{"compound": "the gas-phase reaction WO2F2 → WO2F + F", "method": "a collision-limit estimate on ωB97M-V//PBE0-D3(BJ) with Lindemann falloff", "remark": "not checked against measurements", "log10(k_max / s⁻¹) at 300 °C in 100 Pa N2, with k_max an upper bound on the rate constant": -35.4}